First-principles data

- PbSe2 (I4/mcm), Au substituting for Pb, 1 in 8: hybrid DFT (HSE06) calculated max. energy gap near EF 0.294 eV, calculated energy gap between occupied and unoccupied states 0.000 eV
- Hg3Zn2Te5 (C2, monoclinic): hybrid DFT (HSE06) calculated max. energy gap near EF 0.731 eV, calculated energy gap between occupied and unoccupied states 0.731 eV
- wurtz-stannite Cu2CdSiS4, S-site Te (Te_S) (site 2 of 3), 1 out of 16: DD-RSH-CAM calculated max. energy gap near EF 2.528 eV, calculated energy gap between occupied and unoccupied states 2.528 eV [measured: undoped Cu2CdSiS4 (wurtz-stannite, Pmn21): band gap 2.45 eV (300 K, indirect)]
- Sr2ZnNSb (P21/m, monoclinic): DFT (PBEsol) calculated max. energy gap near EF 0.318 eV, calculated energy gap between occupied and unoccupied states 0.318 eV